Formula & Case & Functional & Remark & Result \\
\hline
•C≡C3 dangling-bond defect centered on a top-layer Si site near the SiO2/4H-SiC{0001} interface (model 4) & 0.9 Å into the 4H-SiC from interface 1, the Si face, (0001), of 4H-SiC against SiO2, total charge 0, reaction: C• + H2O → C-OH + H & LC-ωPBE & one path at one site in one model; not checked against measurements & forward barrier 2.55 eV; reverse barrier 1.15 eV; reaction energy (final less initial state) 1.40 eV \\
ferroelectric orthorhombic ZrO2 & K substitutional on Zr, in the growth that favours it most, with chemical potentials relative to the elements of -2.23 eV for K and -8.99 eV for Zr & r²SCAN with HSE06 band edges + a polaron self-interaction correction & not checked against measurements & formation energy with Fermi level at valence band top (charge -2) 8.24 eV \\